crystal	method	E_f [eV atom⁻¹]	measured
beta-gallia	PBE	-1.81	formation enthalpy = -260.3 kcal/mol (β, 298 K)